Simulation summary

β-NaFeO2-type MgSiN2, Ca atom occupying a Mg lattice site, 1-in-8 replacement; DD-r²SCANH; calculated largest Eg near the Fermi energy: 6.414 eV; calculated highest occupied to lowest unoccupied eigenvalue gap: 6.414 eV; vs experimental value: undoped MgSiN2 (Pna21): band gap = 5.6 eV (X-ray emission and absorption)